Calculated properties

We ran HSE06 on r2SCAN geometries on a Ga atom (neighbours O at 1.87, 1.90, 1.92, 1.93 and 1.98 Å; nearest metal Ga at 2.70 Å; 4.94 Å from the defect) at an O vacancy (charge +1; the missing O was bonded to 1 In, 1 Ga and 1 Zn; nearest metals In at 2.3 Å, Zn at 2.6 Å, Zn at 2.8 Å, Ga at 2.9 Å and In at 3.1 Å) in amorphous InGaZnO4 of low density (5.24 g/cm³) (remark: a learned potential made the glass; it may ionize in a larger cell; this form is never the stable one in HSE06) and found that its net s spin on the atom (in its PAW sphere) is 0.005 electrons, its net p spin on the atom (in its PAW sphere) is 0.004 electrons and its net d spin on the atom (in its PAW sphere) is 0.001 electrons.